Simulation summary

compound & symmetry & case & functional & remark & result \\
\hline
Ag$_{2}$SnTeS$_{2}$ & Imm2, orthorhombic & Sn-on-Ag antisite (SnAg) & r2SCAN+rVV10 with HSE06 band edges & further charges may be stable & donor level (+/0) above E$_{v}$ 0.93 eV; donor level (+/0) below E$_{c}$ 0.01 eV \\
SrSiN$_{2}$ & P2$_{1}$/c, monoclinic & Si vacancy defect (VSi) & r2SCAN with HSE06 band edges & - & double donor level (2+/+) above E$_{v}$ 1.44 eV; double donor level (2+/+) below E$_{c}$ 2.64 eV; transition level (-/3-) above E$_{v}$ 1.91 eV; transition level (-/3-) below E$_{c}$ 2.17 eV; transition level (3-/4-) above E$_{v}$ 2.21 eV; transition level (3-/4-) below E$_{c}$ 1.86 eV \\
Hf$_{3}$O$_{3}$N$_{2}$ & Cm, monoclinic & N self-interstitial (N$_{\mathrm{i}}$) & r2SCAN with HSE06 band edges & further charges may be stable & transition level (5+/3+) above E$_{v}$ 0.85 eV; transition level (5+/3+) below E$_{c}$ 3.69 eV; transition level (3+/+) above E$_{v}$ 1.16 eV; transition level (3+/+) below E$_{c}$ 3.39 eV; donor level (+/0) above E$_{v}$ 1.49 eV; donor level (+/0) below E$_{c}$ 3.06 eV \\
CdZn$_{7}$Se$_{8}$ & F$\bar{4}$3m, cubic & Li-for-Cd substitution (LiCd) & r2SCAN with HSE06 band edges & - & acceptor level (0/-) above E$_{v}$ 0.12 eV; acceptor level (0/-) below E$_{c}$ 2.09 eV \\
α-quartz GeO2 & P3121 & Mg on Ge's site & HSE06 hybrid DFT & - & double acceptor level (-/2-) above E$_{v}$ 2.83 eV; double acceptor level (-/2-) below E$_{c}$ 2.64 eV \\
Ti2Ru3As2 & R3m & Sn on As's site, site 3a at 0 0 0.25 & r2SCAN with HSE06 band edges & - & acceptor level (0/-) above E$_{v}$ 0.00 eV; acceptor level (0/-) below E$_{c}$ 0.89 eV \\
hafnium tungstate & P2$_{1}$3, cubic & Al-for-Hf substitution (AlHf) & HSE06 hybrid DFT & further charges may be stable & acceptor level (0/-) above E$_{v}$ 1.31 eV; acceptor level (0/-) below E$_{c}$ 4.13 eV \\
AlVO4 & P-1 & Al vacancy, site 2i at 0.46 0.38 0.71 & r2SCAN with HSE06 band edges & further charges may be stable & double acceptor level (-/2-) above E$_{v}$ 2.05 eV; double acceptor level (-/2-) below E$_{c}$ 2.67 eV; triple acceptor level (2-/3-) above E$_{v}$ 2.23 eV; triple acceptor level (2-/3-) below E$_{c}$ 2.49 eV \\